splitting of a free PO2I molecule into neutral PO2 and I fragments by r2SCAN-D4//ωB97X-D3(BJ) (remark: not checked against measurements) -> bond dissociation energy (BDE) at 0 K 2.18 eV